TaW3Mo4Ru4Pt4 in #71 (-1.5% biaxial strain in the (001) plane) was studied in r2SCAN meta-GGA, where its longest distance from W to its first shell of neighbours equals 2.771 Å and its strain normal to the (001) plane equals 1.346 %. Within r2SCAN meta-GGA, Nb11W in #71 (at 5 GPa) is found to have a longest distance from W to its first shell of neighbours of 2.806 Å and a change in volume of -2.567 %. WCr10 in #12 (+1% biaxial strain in the (010) plane) was studied in r2SCAN meta-GGA, where its longest distance from W to its first shell of neighbours equals 2.944 Å and its strain normal to the (010) plane equals -0.539 %. Within r2SCAN meta-GGA, Ta3NbW2Ag2 in Pmm2 (at 6 GPa) is found to have a longest distance from W to its first shell of neighbours of 2.747 Å and a change in volume of -2.883 %. Within r2SCAN meta-GGA, W3Mo4 in #42 (+0.8% uniaxial strain along [001]) is found to have a longest distance from W to its first shell of neighbours of 2.756 Å and a mean transverse strain of -0.239 %. Within HSE06 hybrid DFT, YWN3 in #15 (at 2.5 GPa) is found to have a longest distance from W to its first shell of neighbours of 1.922 Å and a change in volume of -4.065 %. Within r2SCAN meta-GGA, ordered W0.75Mo0.25O3 in #47 is found to have a longest distance from W to its first shell of neighbours of 1.905 Å. Within r2SCAN meta-GGA, WNi2 in #63 (+2% biaxial strain in the (001) plane) is found to have a longest distance from W to its first shell of neighbours of 2.656 Å and a strain normal to the (001) plane of -1.325 %. Within r2SCAN meta-GGA, W3CrO12 in #8 (+2% biaxial strain in the (001) plane) is found to have a longest distance from W to its first shell of neighbours of 2.259 Å and a strain normal to the (001) plane of -2.404 %. Within r2SCAN meta-GGA, Ta3W2Mo3 in #71 is found to have a longest distance from W to its first shell of neighbours of 3.204 Å. W2Pt2AlCu in P21/m (-2% biaxial strain in the (001) plane) was studied in r2SCAN meta-GGA, where its longest distance from W to its first shell of neighbours equals 2.975 Å and its strain normal to the (001) plane equals 2.178 %. TaWCo6 in #25 (-1% biaxial strain in the (001) plane) was studied in DFT (PBEsol), where its longest distance from W to its first shell of neighbours equals 2.555 Å and its strain normal to the (001) plane equals 0.874 %.